First-principles data

As1 Cd1 Na1 (space group P4/nmm), type: half-Heusler by derived from the RPA on a second structure type (on r2SCAN's orbitals) -> absolute RPA energy difference from the half-Heusler form 29 meV per atom